First-principles data

r2SCAN meta-GGA gives AuLaO in #129 a harmonic average of the effective mass of holes over crystal directions of 0.546 m0.

r2SCAN meta-GGA gives Li3AlGa2O6 in C2/m a harmonic average of the effective mass of holes over crystal directions of 1.659 m0, a shear modulus (VRH average) of 94.42 GPa, a Young's modulus E in the Hill approximation of 232.9 GPa, a Voigt-Reuss-Hill Poisson ratio ν_VRH of 0.234 and an aggregate compressional wave velocity VP of 7.690 km s⁻¹.